Simulation summary

Calculations on an O atom (bonded to 2 In, 1 Ga and 1 Zn; 3.48 Å from the defect) at interstitial H (charge +1; as a hydroxyl; nearest metals Zn at 2.3 Å, Zn at 2.4 Å, Zn at 2.5 Å, In at 2.5 Å and In at 2.7 Å) in amorphous InGaZnO4 with HSE06 on r²SCAN geometries (remark: such values missed their lab check; a learned potential made the glass) yield a ¹⁷O quadrupolar coupling constant C_Q of 1.63 MHz.